First-principles data

When a near-interface O dangling bond back-bonded to two Al for amorphous Al₂O₃ on monolayer MoS₂ (2.1 Å into the a-Al₂O₃ from interface 2) is calculated with TASK (remark: one site in one model; shallow levels aren't counted), the thermodynamically stable charge state over the entire 1L-MoS₂ band gap is -1 e.